At the PET-OMat-S (machine-learned potential) level, Na2LaReN4 [I-4] shows a softest optical mode frequency at q = 0 (negative if unstable) of 106.6 cm⁻¹.
At the MACE-MPA-0 (machine-learned potential) level, Pt4CuAl5 [P4/mmm] shows a softest optical mode frequency at q = 0 (negative if unstable) of 49.71 cm⁻¹.
According to MACE-MPA-0 (machine-learned potential), Mg2Sc2MnS6 [C2/m] has a softest optical mode frequency at q = 0 (negative if unstable) of 59.79 cm⁻¹.
According to HSEsol, HfTa [Pm-3m] (-2.25% biaxial strain in the (001) plane, other dimensions held) has a softest optical mode frequency at q = 0 (negative if unstable) of 149.0 cm⁻¹.
According to PET-MAD-S 1.6+D3(BJ) (machine-learned potential), In2Ga4Te5Se [Cm] has a softest optical mode frequency at q = 0 (negative if unstable) of 41.67 cm⁻¹.
At the GGA-PBEsol level, RbMg4As3 [P4/mmm] shows a softest optical mode frequency at q = 0 (negative if unstable) of 39.28 cm⁻¹.
According to optB88-vdW, Hf2RePt [P4/mmm] has a softest optical mode frequency at q = 0 (negative if unstable) of 92.52 cm⁻¹.
According to GGA-PBEsol, BaSrTi2O6 [P4mm] has a softest optical mode frequency at q = 0 (negative if unstable) of -76.90 cm⁻¹, an average high-frequency dielectric constant of 6.303, a mean long-wavelength refractive index of 2.511 and a double refraction (n_e − n_o) of -0.077. In the lab, Ba0.5Sr0.5TiO3 (alloy, Pm-3m) shows an electronic permittivity of 5.37 (298 K, square of refractive index, film deposited at 0% OMR, refractive index squared) and a refractive index of 2.45 (film, at 470 nm, 298 K).
At the GGA-PBEsol level, MgNiC2 [P4/nmm] shows a softest optical mode frequency at q = 0 (negative if unstable) of 97.68 cm⁻¹.
At the PET-OMAD-S (machine-learned potential) level, NaAgI6 [P-1] shows a softest optical mode frequency at q = 0 (negative if unstable) of 21.18 cm⁻¹.
At the SevenNet-0 (machine-learned potential) level, SnTiH6 [Fm-3m] shows a softest optical mode frequency at q = 0 (negative if unstable) of -147.5 cm⁻¹.
At the r²SCAN level, Tl2MnF6 [P-3m1] shows a softest optical mode frequency at q = 0 (negative if unstable) of 39.26 cm⁻¹.
At the SevenNet-l3i5 (machine-learned potential) level, Cu6ZnO8 [Fm-3m] shows a softest optical mode frequency at q = 0 (negative if unstable) of 106.6 cm⁻¹.
At the DFT-LDA level, ordered Ti0.8Zr0.2Fe [P4/mmm] shows a softest optical mode frequency at q = 0 (negative if unstable) of 63.89 cm⁻¹.
According to GGA-PBEsol, plutonium(III) oxysulfide (Pu2O2S) [P-3m1] has a softest optical mode frequency at q = 0 (negative if unstable) of 80.51 cm⁻¹.
At the GGA-PBEsol level, Sc5Ag4Al [P4/mmm] shows a softest optical mode frequency at q = 0 (negative if unstable) of 55.10 cm⁻¹.
At the MACE-MPA-0 (machine-learned potential) level, Rb4IrS4 [C2/m] (remark: not the ground state) shows a softest optical mode frequency at q = 0 (negative if unstable) of 19.06 cm⁻¹.
At the PET-OMat-S (machine-learned potential) level, MgCd6Se5Te2 [R3m] shows a softest optical mode frequency at q = 0 (negative if unstable) of 18.54 cm⁻¹.
At the PET-MAD-S 1.6+D3(BJ) (machine-learned potential) level, K2CaH4 [I4/mmm] shows a softest optical mode frequency at q = 0 (negative if unstable) of 87.97 cm⁻¹.
According to r²SCAN, PuIr3B2 [P6/mmm] (remark: doubtful) has a softest optical mode frequency at q = 0 (negative if unstable) of 81.70 cm⁻¹.
According to GGA-PBEsol, CaZrN2O8 [P-3] has a softest optical mode frequency at q = 0 (negative if unstable) of -70.35 cm⁻¹, an average high-frequency dielectric constant of 3.941, a mean long-wavelength refractive index of 1.985 and a double refraction (n_e − n_o) of 0.024.
At the r2SCAN+D3(BJ) level, AuScO2 [R-3m] shows a softest optical mode frequency at q = 0 (negative if unstable) of 112.5 cm⁻¹, an average high-frequency dielectric constant of 6.700 and a mean long-wavelength refractive index of 2.588.
At the PET-OMat-S (machine-learned potential) level, Y8Fe2InGa5 [I4/mmm] shows a softest optical mode frequency at q = 0 (negative if unstable) of 49.59 cm⁻¹.
At the PET-OMat-S (machine-learned potential) level, Pd6In [R-3] shows a softest optical mode frequency at q = 0 (negative if unstable) of 44.52 cm⁻¹.
At the GGA-PBEsol level, Zn3InAlSe6 [R3] shows a softest optical mode frequency at q = 0 (negative if unstable) of 48.89 cm⁻¹, an absorption edge at α = 10 μm⁻¹ of 2.755 eV, an optical reflectivity at a wavelength of 589 nm of 26.63 %, a refractive index at 589 nm of 3.120, a k at 589 nm of 0.184 and a refractive index at 193 nm of 1.982.
At the PET-OMat-S (machine-learned potential) level, PtIr5Al6 [Cmmm] shows a softest optical mode frequency at q = 0 (negative if unstable) of 79.29 cm⁻¹.
At the PET-OMat-S (machine-learned potential) level, Pb4AsSbBr2 [P2/m] shows a softest optical mode frequency at q = 0 (negative if unstable) of 20.43 cm⁻¹.
At the MEAM (force field) level, Mn3Fe2Co [Cm] shows a softest optical mode frequency at q = 0 (negative if unstable) of 88.68 cm⁻¹.
At the PET-MAD-S 1.6 (machine-learned potential) level, RaPtCl6 [R-3m] shows a softest optical mode frequency at q = 0 (negative if unstable) of -29.29 cm⁻¹.
At the GFN1-xTB (tight binding) level, ordered Ge0.875Si0.125 [P-4m2] (uniaxially strained by +1% along [100]) shows a softest optical mode frequency at q = 0 (negative if unstable) of 54.81 cm⁻¹.
At the PET-OMat-S (machine-learned potential) level, Li3GaTe4 [I-42m] shows a softest optical mode frequency at q = 0 (negative if unstable) of 38.43 cm⁻¹.
According to MACE-MPA-0 (machine-learned potential), HgTl4P4Te [R3m] has a softest optical mode frequency at q = 0 (negative if unstable) of 11.17 cm⁻¹.